First-principles data

formula & case & method & remark & result \\
\hline
atomic Cl adsorbed on amorphous SiO2 with 2.1 OSiMe3 and 2.1 OH per nm² & coverage 0.69 per nm² & rev-vdW-DF2//r2SCAN+rVV10 & not checked against measurements; distant slab atoms move, so it may depend on the cell's size; one small patch, and a learned potential made the glass; the surface is metastable, as it has a lower form; at best metastable, as a reacted form is lower in r2SCAN+rVV10 & Ead (negative values indicate attraction to the surface) -0.65 eV; Ead referenced to 0.5 Cl2 0.76 eV \\
TiCl4 precursor or reactant on a fluorinated α-Al2O3(0001) surface with 15.3 bridging fluorine atoms per nm² & adsorbed without dissociation, 0.73/nm² & HSE06-D3//r2SCAN+rVV10 & not checked against measurements & Ead (negative values indicate attraction to the surface) -0.51 eV \\